At the HSE06 level, Be in place of Ga or In at the interface of TiN(001) on In0.5Ga0.5As(001) (1.44×10¹⁴ per cm²) (remark: the Fermi level reaches a band edge; an idealized interface; the same calculation in r2SCAN failed its lab check on Si and Ge) shows an electron Schottky barrier height of 0.72 eV and a p-type Schottky barrier height of -0.09 eV.
At the r2SCAN with HSE06 band edges level, AlGaAs2 (001) contacted by LaSi2 (remark: this method failed a lab check: a barrier's change between two contacts on one III–V crystal; this method failed a lab check: a barrier's change between two nitrides or other such compounds on Si or Ge) shows a ΦBn of 1.00 eV and a ΦBp of 0.74 eV.
According to r2SCAN+rVV10 with HSE06 band edges, a cubic LaPd3 (100) contact to rhombohedral AgInO2 (01-12) (remark: this method failed a lab check: a barrier's change between two metals on one substrate) has a ΦBn of -0.39 eV and a ΦBp of 2.01 eV.
According to r2SCAN+rVV10 with HSE06 band edges, a cubic ScPd3 (110) contact to cubic Li2Te (111) (remark: this method failed a lab check: a barrier's change between two metals on one substrate) has a ΦBn of 1.43 eV and a ΦBp of 1.49 eV.
According to r2SCAN with HSE06 band edges, 4H-SiC (000-1) contacted by LaIr2 (remark: this method failed its lab check) has a ΦBn of 1.24 eV and a ΦBp of 1.89 eV.
At the r2SCAN with HSE06 band edges level, β-Ga2O3 (001) contacted by VCo2Ga (remark: this method failed its lab check) shows a ΦBn of 0.56 eV and a ΦBp of 3.63 eV.
At the r²SCAN level, N impurity on the Si site at the Al(001)/Si(001) interface (sheet concentration of 1.69×10¹⁴ atoms/cm²) (remark: another sort of site lies lower; a lone dopant may differ; an idealized interface; this method failed its lab check) shows an electron Schottky barrier height of 0.43 eV and a p-type Schottky barrier height of 0.35 eV.
According to r2SCAN with HSE06 band edges, c-BN (110) contacted by ZrSi (remark: this method failed its lab check) has a ΦBn of 3.01 eV and a ΦBp of 2.77 eV.
At the r2SCAN+rVV10 with HSE06 band edges level, a cubic LaCd (100) contact to tetragonal FeGa3 (001) (remark: this method failed a lab check: a barrier's change between two metals on one substrate) shows a ΦBn of 0.57 eV and a ΦBp of 0.35 eV.
According to r2SCAN with HSE06 band edges, InGaAs2 (001) contacted by RhO2 (remark: this method failed its lab check) has a ΦBn of 0.49 eV and a ΦBp of 0.02 eV.
According to r2SCAN with HSE06 band edges, Ge (001) contacted by Pd3B (remark: this method failed its lab check) has a ΦBn of 0.58 eV and a ΦBp of 0.07 eV.
According to r2SCAN with HSE06 band edges, CdS (10-10) contacted by Au (remark: this method failed a lab check: a barrier's change between two contacts on one III–V crystal; this method failed a lab check: a barrier's change between two nitrides or other such compounds on Si or Ge) has a ΦBn of 0.58 eV and a ΦBp of 1.58 eV. Measurements on Au on CdS find a Schottky barrier for electrons of 0.78 eV (300 K).